DFT results

With HSE06+D3, we obtain for Au2 S3 Si1 in Cmc2_1, No. 36 an a-axis lattice constant of 12.17 Å, a cell parameter along the b axis of 7.717 Å, a unit cell dimension c of 5.963 Å, a mass per unit volume of 6.146 g cm⁻³ and an avg. NN distance r_NN of 2.189 Å. Calculations on Bi1 Mg4 Sb3 Sr2 in Amm2, No. 38 with Hartree-Fock (remark: doubtful: the cell and its end members may not have kept one structure) yield an excess enthalpy over a mechanical mixture of I4/mmm SrMg2Bi2 and I4/mmm SrMg2Sb2 of 0.879 meV per atom. With r2SCAN+rVV10, we obtain for Co3 Cu1 Ni1 Ta1 in R3m, No. 160 a volume per atom of 11.9 Å³/atom. With LDA, we obtain for SnVS3Se in P3m1 a magnetic moment of 0.00 Bohr magnetons per atom. With PBEsol, we obtain for CaBi2O4 in C2/m an E_f of -1.77 eV/atom. With HSE06, we obtain for C1 In1 Ti1 W1 in P6_3mc, No. 186 a computed band gap of 0.00 eV. With PBEsol, we obtain for BaSr2Ca2O5 in C2/m a static dielectric constant of 30.9. With rVV10, we obtain for sulfurous anhydride (SO2) in P2_12_12_1, No. 19 (under +3% shear between [001] and [010]) a lowest Γ-point phonon frequency excluding acoustic modes (imaginary reported as negative) of 58.37 cm^-1. Calculations on WMo2Al in Ama2 with PBEsol yield a Debye temperature from elastic constants of 470.7 K. With HSE06, we obtain for Ga1 Hf4 Zn1 in I422, No. 97 an average DOS within approximately ±0.2 eV of the Fermi level of 0.603 states/eV per atom. With LDA, we obtain for C1 Hf4 O3 in P4/mmm, No. 123 a computed band gap of 0.00 eV. With r2SCAN, we obtain for Be1 S4 Zn3 in R3m, No. 160 (+2.4% [1-100] uniaxial strain, lateral dimensions fixed) an avg. NN distance r_NN of 2.257 Å, a smallest first-neighbour distance of zinc of 2.321 Å and a longest Zn bond length in the first coordination shell of 2.340 Å. With r2SCAN, we obtain for Cu1 Ni2 Zn5 in I4/mmm, No. 139 a volume per atom of 12.3 Å³/atom. Calculations on Cd1 Mg5 O6 in Amm2, No. 38 with r2SCAN (remark: without LO-TO splitting) yield a top zone-centre optical mode of 657 cm^-1. Calculations on Br1 Cl2 Na1 in R-3m, No. 166 with vdW-DF-cx yield a lowest Γ-point phonon frequency excluding acoustic modes (imaginary reported as negative) of 73.43 cm^-1. Calculations on In2GeO in I-42d with r2SCAN yield a volume per atom of 21.7 Å³/atom. Calculations on alpha-BaHfP2O8 (-1.5% strain applied along the [001] axis) with HSE06 yield a computed band gap of 6.81 eV. With r2SCAN, we obtain for SrAlSn3 in I4mm an average DOS within approximately ±0.2 eV of the Fermi level of 0.343 states/eV per atom, an unscreened plasma energy averaged over polarisation directions of 6.010 eV and a direction-averaged resistivity scaling figure of merit (ρ_0λ) of 15.87 10⁻¹⁶ Ω m². Calculations on Hf4 Sc1 Ti1 in Amm2, No. 38 with PBEsol yield a lowest Γ-point phonon frequency excluding acoustic modes (imaginary reported as negative) of 88.17 cm^-1. Calculations on GaB7N8 in P3m1 with HSE06+BSE yield a n_BSE(589 nm) of 2.174. Calculations on C4 Cr1 Hf1 Si2 in P3m1, No. 156 with SevenNet-0 (machine-learned potential) yield a volume per atom of 11.6 Å³/atom. With SG4, we obtain for Rh1 Ti1 Zn1 in C2/c, No. 15 a volume per atom of 14.2 Å³/atom. Calculations on Br1 Ga1 I2 in Cm, No. 8 with LDA yield a directional harmonic mean hole mass ⟨1/m_h*⟩⁻¹ of 0.879 m₀, a shear modulus (VRH average) of 6.56 GPa, an aggregate Young's modulus Y (VRH) of 16.86 GPa and a ν (Hill average) of 0.285. Calculations on Ge2BiSbS5 in Cm with r2SCAN yield an electron effective mass m* of 0.30 m₀.